Crystal  Space group  System  Method  Remark  Highest Γ-point phonon frequency [cm⁻¹]
CaSiF6  Fm-3m  on the lattice of CaTiF6  GGA-PBEsol  without LO-TO splitting  643
Ir₂NiGa  P4/mmm  -  PET-OMat-S (machine-learned potential)  without LO-TO splitting  244
Cs₂TlVSe₄  I-42m  uniaxially strained by -0.75% along [110]  HSE  without LO-TO splitting  387
CsLiZnSe₂  I-4m2  -  r²SCAN  without LO-TO splitting  369
Pt₂B  P6₃/mmc  -  PET-OMat-S (machine-learned potential)  without LO-TO splitting  475
Cs2CdSnBr6  Fm-3m  -  GGA-PBEsol  without LO-TO splitting  168
TaNb₂Mo₅  I4/mmm  (001) in-plane biaxial strain of -1.5%, no out-of-plane cell relaxation  GGA-PBEsol  without LO-TO splitting  272
NbMoPd  P4/nmm  (001) in-plane biaxial strain of -1%  GGA-PBEsol  without LO-TO splitting  270